FePtPdNi [Cmmm] (+1.5% biaxial strain in the (001) plane, other dimensions held) was studied in GGA-PBE, where its density of states within about 0.2 eV of the Fermi level equals 1.027 states/eV per atom, its spin polarisation near the Fermi level equals -52.12 %, its largest spin moment on one atom equals 3.068 μB, its energy relative to the unstrained cell equals 7.749 meV/atom and its mean in-plane stress, positive in tension equals 6.060 GPa. Within PBE+D3(BJ), BiSe2 [P63/mmc] is found to have a density of 7.584 g/cm³, a mean distance to the nearest neighbour of 2.931 Å, a lattice constant a of 3.992 Å, a lattice constant c of 11.64 Å and a shortest distance from Bi to another atom of 2.931 Å. Within DFT-LDA, Ga2AlN3 [Cmc21] (-0.8% biaxial strain in the (001) plane) is found to have a hole mass (harmonic mean over directions) of 0.596 m_e. monoclinic wolframite ScNbO4 was studied in r²SCAN, where its volume equals 11.7 Å³/atom.